According to r²SCAN with HSE06 band edges, a substitutional Er impurity at the Si site in zinc-blende GeSi (optimal growth conditions for forming the defect) has a defect formation energy at the valence band maximum (q = +1) of 3.48 eV.

According to r²SCAN with HSE06 band edges, a native Ca interstitial in double perovskite Ca$_3$WO$_6$ (optimal growth conditions for forming the defect) (remark: further charges may be stable) has a defect formation energy at the valence band maximum (q = +1) of 0.00 eV.

At the r²SCAN with HSE06 band edges level, C on N's site in Ga7BN8 (Cm) (site 4b at 0.08 0.28 0.53, in the growth that favours it most) shows a defect formation energy at the valence band maximum (q = +3) of 0.49 eV.

According to r²SCAN with HSE06 band edges, a substitutional La impurity at the Ba site in Ba$_2$MgB$_6$O$_{12}$ (R$\bar{3}$, no. 148) (optimal growth conditions for forming the defect) has a defect formation energy at the valence band maximum (q = +1) of -3.31 eV, a defect formation energy at the valence band maximum (q = 0) of 2.62 eV, a defect formation energy at the valence band maximum (q = -1) of 7.67 eV, a defect formation energy at the valence band maximum (q = -2) of 14.56 eV and a defect formation energy at the valence band maximum (q = -3) of 20.12 eV.

At the r²SCAN with HSE06 band edges level, a substitutional Gd impurity at the Ba site in BaV$_8$O$_{21}$ (P$\bar{1}$, no. 2) (optimal growth conditions for forming the defect) (remark: further charges may be stable) shows a defect formation energy at the valence band maximum (q = +1) of -0.11 eV and a defect formation energy at the valence band maximum (q = 0) of 2.26 eV.

According to r²SCAN with HSE06 band edges, a native B interstitial in chalcopyrite CuBS$_2$ (optimal growth conditions for forming the defect) (remark: further charges may be stable) has a defect formation energy at the valence band maximum (q = +3) of 3.03 eV, a defect formation energy at the valence band maximum (q = +1) of 2.13 eV, a defect formation energy at the valence band maximum (q = 0) of 3.99 eV, a defect formation energy at the valence band maximum (q = -1) of 5.47 eV, a defect formation energy at the valence band maximum (q = -2) of 8.38 eV and a defect formation energy at the valence band maximum (q = -3) of 11.17 eV.

According to r²SCAN with HSE06 band edges, a substitutional Cl impurity at the O site in Ba$_3$Sr$_4$O$_7$ (Immm, no. 71) (4j site at (0.5, 0, 0.36), most favorable growth conditions for the defect) (remark: further charges may be stable) has a defect formation energy at the valence band maximum (q = +1) of -2.08 eV and a defect formation energy at the valence band maximum (q = 0) of 1.77 eV.

According to r²SCAN with HSE06 band edges, a vacant O site in Sc$_3$Ga$_5$O$_{12}$ (Ia$\bar{3}$d, no. 230) (optimal growth conditions for forming the defect) (remark: further charges may be stable) has a defect formation energy at the valence band maximum (q = +2) of -5.42 eV.